We ran ωB97X-D3(BJ) on gaseous MnF3⁺ (quartet, cation of: manganese trifluoride) and found that its distance from central Mn to ligand F is 1.635 angstrom and its F-Mn-F bond angle is 120 °.
When gaseous MnF2⁻ (quintet, anion of: manganese difluoride) is calculated with ωB97X-D3(BJ), the distance from central Mn to ligand F is 1.848 angstrom and the F-Mn-F bond angle is 180 °.